Task: estimate the harmonic transition-state theory on optB88-vdW//rev-vdW-DF2 result for the reaction CpH* → (Cp)* + H* on Rh(100) (remark: the same calculation in rev-vdW-DF2 missed its lab check on barriers).
Answer: log10 of the forward rate coefficient in s⁻¹ at 200 °C 11.3, log10 of the forward rate coefficient in s⁻¹ at 300 °C 11.7, log10 of the forward rate coefficient in s⁻¹ at 400 °C 11.9, base-10 logarithm of the per-site reverse rate constant in s⁻¹ at 300 °C and unit coverages 4.1 and log10 of the fraction of gas-phase collisions with the surface that lead to reaction at 300 °C 0.0

Q: What does harmonic transition-state theory on optB88-vdW//rev-vdW-DF2 give for the reaction Ru(acac)2(CO)2* → Ru(acac)(CO)2* + acac* on Al-terminated RuAl(100) precovered with 2.5 CH3 per nm² (1.61 nm² cell, acac: acetylacetonate) (remark: the same calculation in rev-vdW-DF2 missed its lab check on clean surfaces' barriers; may be too fast, as any rise to the separated fragments isn't counted)?
A: The log10 of the forward rate coefficient in s⁻¹ at 200 °C is 3.6, the log10 of the forward rate coefficient in s⁻¹ at 300 °C is 5.4 and the log10 of the forward rate coefficient in s⁻¹ at 400 °C is 6.7.

Q: What does harmonic transition-state theory on rev-vdW-DF2 give for the reaction C2* → 2 C* on Al-terminated D023-ZrAl3(110) (remark: this method missed its lab check on barriers)?
A: The log10 of the forward rate coefficient in s⁻¹ at 200 °C is -3.4, the log10 of the forward rate coefficient in s⁻¹ at 300 °C is -0.6, the log10 of the forward rate coefficient in s⁻¹ at 400 °C is 1.4 and the base-10 logarithm of the per-site reverse rate constant in s⁻¹ at 300 °C and unit coverages is 1.9.

Task: estimate the harmonic transition-state theory on optB88-vdW//rev-vdW-DF2 result for the reaction Al(CH3CH(CH2)CH3)2I* → Al(CH3CH(CH2)CH3)I* + CH3CH(CH2)CH3* on Al/Cu-terminated θ-CuAl2(101) (remark: the same calculation in rev-vdW-DF2 missed its lab check on barriers).
Answer: log10 of the forward rate coefficient in s⁻¹ at 200 °C 9.9, log10 of the forward rate coefficient in s⁻¹ at 300 °C 10.3, log10 of the forward rate coefficient in s⁻¹ at 400 °C 10.6, base-10 logarithm of the per-site reverse rate constant in s⁻¹ at 300 °C and unit coverages 8.0 and log10 of the fraction of gas-phase collisions with the surface that lead to reaction at 300 °C 0.0

Q: What does harmonic transition-state theory on rev-vdW-DF2 give for the reaction CH3OH* → CH2OH* + H* on Mo(110) precovered with 1.1 PhMe per nm² (1.75 nm² cell) (remark: this method missed its lab check on clean surfaces' barriers)?
A: The log10 of the forward rate coefficient in s⁻¹ at 200 °C is 6.2, the log10 of the forward rate coefficient in s⁻¹ at 300 °C is 7.1, the log10 of the forward rate coefficient in s⁻¹ at 400 °C is 7.8 and the base-10 logarithm of the per-site reverse rate constant in s⁻¹ at 300 °C and unit coverages is 3.0.

Task: estimate the harmonic transition-state theory on r²SCAN+rVV10//rev-vdW-DF2 result for SiH4(ads) → SiH3(ads) + H(ads) on Ru(10-15) at an O precoverage of 8.9 nm⁻² (periodic surface cell of 1.35 square nanometres) (remark: the same calculation in rev-vdW-DF2 missed its lab check on clean surfaces' barriers; the layer rearranges into a higher form than its reference, and a lower one may exist; it may split as it lands; the search may have missed a lower arrangement of the layer; the saddle is mainly another motion than the bond's breaking).
Answer: log10 of the forward rate coefficient in s⁻¹ at 200 °C 9.3, log10 of the forward rate coefficient in s⁻¹ at 300 °C 9.8 and log10 of the forward rate coefficient in s⁻¹ at 400 °C 10.1

Task: estimate the harmonic transition-state theory on RPBE//rev-vdW-DF2 result for *CHC(O)CO → *CHC(C)O + *O over Ir(100).
Answer: log10 of the forward rate coefficient in s⁻¹ at 200 °C 3.1, log10 of the forward rate coefficient in s⁻¹ at 300 °C 4.8, log10 of the forward rate coefficient in s⁻¹ at 400 °C 5.9 and base-10 logarithm of the per-site reverse rate constant in s⁻¹ at 300 °C and unit coverages 4.8

Task: estimate the harmonic transition-state theory on optB88-vdW//rev-vdW-DF2 result for SiHCl* dissociation to SiCl* and H* on Mo/Si-terminated t-MoSi2(110) (remark: the same calculation in rev-vdW-DF2 missed its lab check on barriers; no saddle was found on the path).
Answer: log10 of the forward rate coefficient in s⁻¹ at 200 °C 13.0, log10 of the forward rate coefficient in s⁻¹ at 300 °C 13.1, log10 of the forward rate coefficient in s⁻¹ at 400 °C 13.1 and base-10 logarithm of the per-site reverse rate constant in s⁻¹ at 300 °C and unit coverages 12.4

Task: estimate the harmonic transition-state theory on optB88-vdW//rev-vdW-DF2 result for the dissociation of adsorbed COH into adsorbed CO and adsorbed H on the Si-terminated (021) surface of ZrSi2 (c < a < b setting) (remark: the same calculation in rev-vdW-DF2 missed its lab check on barriers).
Answer: log10 of the forward rate coefficient in s⁻¹ at 200 °C 8.7, log10 of the forward rate coefficient in s⁻¹ at 300 °C 9.3, log10 of the forward rate coefficient in s⁻¹ at 400 °C 9.8 and base-10 logarithm of the per-site reverse rate constant in s⁻¹ at 300 °C and unit coverages 0.1